Computed values

We ran hybrid DFT (HSE06) on Si on Hf's site in HfO2 (Pca21) (charge +1, spin 1/2, about C1 symmetry, nucleus: Hf with 7 O at 2.04 to 2.32 Å, 3.54 Å from the atom with the most spin) (remark: the electron may be partly the host's own; the isotropic part lacks core polarization) and found that its hafnium-177 hyperfine interaction tensor eigenvalue closest to zero is -4.86 MHz, its principal component of A(¹⁷⁷Hf) with the second-largest magnitude is -5.21 MHz and its ¹⁷⁷Hf A-tensor eigenvalue of largest magnitude is -5.43 MHz.